| crystal | system | functional | remark | result |
|---|---|---|---|---|
| amorphous indium-gallium oxide (1:2 In:Ga) | O atom (bonded to 3 Ga at 1.87 to 1.93 Å), defect-free, quenched sample 3 | HSE06 on r2SCAN geometries | such values missed their lab check; a learned potential made the glass | ¹⁷O quadrupolar coupling constant C_Q 5.86 MHz |
| amorphous indium-gallium oxide (2:1 In:Ga) | O atom (bonded to 4 In; 3.71 Å from the defect) at interstitial H (charge -1; as a hydroxyl; nearest metals Ga at 2.3 Å, In at 2.4 Å, In at 2.5 Å, In at 2.7 Å and In at 2.8 Å) | LAK on r2SCAN geometries | such values missed their lab check; a learned potential made the glass; it may ionize in a larger cell; metals trap two of the electrons, and in HSE06 such forms are almost never as stable as charge +1 | ¹⁷O quadrupolar coupling constant C_Q 1.55 MHz |
| amorphous In-Zn oxide (In:Zn = 1:3) | O atom (bonded to 3 Zn at 1.88 to 1.96 Å), defect-free, quenched sample 5 | HSE06 on r2SCAN geometries | such values missed their lab check; a learned potential made the glass | ¹⁷O quadrupolar coupling constant C_Q 3.51 MHz |
| amorphous multicomponent oxide with In, Ga and Zn cations in a mole ratio of 3:2:1 | O atom (bonded to 1 In, 1 Ga and 2 Zn; 3.60 Å from the defect) at an O vacancy holding one H (charge +1; as H on metal; the missing O was bonded to 1 In, 2 Ga and 1 Zn; nearest metals Ga at 1.9 Å, In at 2.4 Å, Zn at 2.5 Å, Ga at 2.6 Å and Ga at 3.5 Å) | HSE06 on r2SCAN geometries | such values missed their lab check; a learned potential made the glass | ¹⁷O quadrupolar coupling constant C_Q 2.12 MHz |
| amorphous gallium-zinc oxide (1:5 Ga:Zn) | O atom (bonded to 1 Ga and 2 Zn; 3.15 Å from the defect) at an O vacancy holding one H (charge +1; as H on metal; the missing O was bonded to 4 Zn; nearest metals Zn at 1.6 Å, Zn at 2.0 Å, Zn at 2.1 Å, Zn at 2.9 Å and Zn at 3.5 Å) | LAK on r2SCAN geometries | such values missed their lab check; a learned potential made the glass | ¹⁷O quadrupolar coupling constant C_Q 4.67 MHz |
| amorphous-phase Ga2O3 | O atom (bonded to 3 Ga at 1.84 to 2.01 Å), defect-free, quenched sample 6 | HSE06 on r2SCAN geometries | such values missed their lab check; a learned potential made the glass | ¹⁷O quadrupolar coupling constant C_Q 6.31 MHz |
| amorphous gallium-zinc oxide (5:1 Ga:Zn) | O atom (bonded to 3 Ga; 2.67 Å from the defect) at interstitial H (charge -1; as a hydroxyl; nearest metals Ga at 2.4 Å, Ga at 2.5 Å, Ga at 2.8 Å, Ga at 3.0 Å and Ga at 3.2 Å) | HSE06 on r2SCAN geometries | such values missed their lab check; a learned potential made the glass; metals trap two of the electrons; includes a lasting rearrangement of the glass | ¹⁷O quadrupolar coupling constant C_Q 5.23 MHz |
| amorphous In-Ga oxide (In:Ga = 1:5) | O atom (bonded to 3 Ga; 3.06 Å from the defect) at an O vacancy (charge +2; the missing O was bonded to 3 Ga; nearest metals Ga at 1.9 Å, Ga at 2.2 Å, Ga at 2.8 Å, Ga at 3.0 Å and Ga at 3.3 Å) | LAK on r2SCAN geometries | such values missed their lab check; a learned potential made the glass; includes a lasting rearrangement of the glass | ¹⁷O quadrupolar coupling constant C_Q 4.58 MHz |
| amorphous indium-zinc oxide (2:1 In:Zn) | O atom (neighbours Zn at 2.01 Å (which has 4 O), In at 2.03 Å (4 O), In at 2.17 Å (6 O), In at 2.23 Å (6 O); 3.92 Å from the defect) at an O vacancy (charge +2; the missing O was bonded to 3 In and 1 Zn; nearest metals In at 2.3 Å, Zn at 2.4 Å, In at 2.7 Å, In at 2.8 Å and In at 3.0 Å) | LAK on r2SCAN geometries | such values missed their lab check; a learned potential made the glass; includes a lasting rearrangement of the glass | ¹⁷O quadrupolar coupling constant C_Q -3.09 MHz; η (EFG) 0.18 |
| amorphous indium-zinc oxide (5:1 In:Zn) | O atom (bonded to 3 In and 1 Zn; 3.11 Å from the defect) at an O vacancy (charge 0; the missing O was bonded to 3 In; nearest metals In at 1.6 Å, In at 1.9 Å, In at 2.1 Å, In at 3.6 Å and In at 3.6 Å) | DFT (r2SCAN) | such values missed their lab check; a learned potential made the glass; the sign means little, as η is near 1 | ¹⁷O quadrupolar coupling constant C_Q 2.51 MHz; η (EFG) 0.90 |
| amorphous gallium-zinc oxide (1:1 Ga:Zn) | O atom (bonded to 1 Ga and 2 Zn; to 1 Ga and 3 Zn without the defect; 3.24 Å from the defect) at an O vacancy (charge +2; the missing O was bonded to 2 Ga and 1 Zn; nearest metals Zn at 2.5 Å, Ga at 2.9 Å, Ga at 2.9 Å, Zn at 2.9 Å and Ga at 3.1 Å) | HSE06 on r2SCAN geometries | such values missed their lab check; a learned potential made the glass; includes a lasting rearrangement of the glass | ¹⁷O quadrupolar coupling constant C_Q 4.69 MHz |
| amorphous multicomponent oxide with In, Ga and Zn cations in a mole ratio of 1:2:1 | O atom (bonded to 1 In, 1 Ga and 1 Zn; 3.09 Å from the defect) at an O vacancy with one H 2.4 Å away (charge -1; as H on metal; the missing O was bonded to 3 Ga; the metals nearest to the vacant site are Ga at 1.4 Å, Zn at 2.0 Å, Ga at 2.3 Å, Zn at 3.0 Å and Ga at 3.2 Å) | HSE06 on r2SCAN geometries | such values missed their lab check; a learned potential made the glass; metals trap two of the electrons, and in HSE06 such forms are almost never as stable as charge +1 | ¹⁷O quadrupolar coupling constant C_Q 4.69 MHz |
| amorphous Ga-Zn oxide (Ga:Zn = 2:1) | O atom (bonded to 2 Ga and 1 Zn at 1.83 to 2.02 Å), defect-free, quenched sample 4 | HSE06 on r2SCAN geometries | such values missed their lab check; a learned potential made the glass | ¹⁷O quadrupolar coupling constant C_Q 5.45 MHz |
| amorphous Ga-Zn oxide (Ga:Zn = 1:2) | O atom (bonded to 4 Zn; 3.64 Å from the defect) at an O vacancy holding one H (charge +1; as H on metal; the missing O was bonded to 1 Ga and 3 Zn; nearest metals Ga at 1.7 Å, Zn at 2.2 Å, Zn at 2.3 Å, Zn at 2.6 Å and Zn at 3.4 Å) | DFT (r2SCAN) | such values missed their lab check; a learned potential made the glass | ¹⁷O quadrupolar coupling constant C_Q 2.39 MHz; η (EFG) 0.61 |
| amorphous multicomponent oxide with In, Ga and Zn cations in a mole ratio of 1:4:1 | O atom (bonded to 3 Ga; 3.99 Å from the defect) at an O vacancy (charge +2; the missing O was bonded to 3 Ga; nearest metals Ga at 1.6 Å, Ga at 2.3 Å, Ga at 3.0 Å, Ga at 3.2 Å and Ga at 3.3 Å) | DFT (r2SCAN) | such values missed their lab check; a learned potential made the glass; includes a lasting rearrangement of the glass | ¹⁷O quadrupolar coupling constant C_Q -2.89 MHz; η (EFG) 0.75 |
| amorphous In-Ga oxide (In:Ga = 3:1) | O atom (bonded to 2 In and 1 Ga at 1.82 to 2.23 Å), defect-free, quenched sample 8 | DFT (r2SCAN) | such values missed their lab check; a learned potential made the glass | ¹⁷O quadrupolar coupling constant C_Q 5.31 MHz; η (EFG) 0.43 |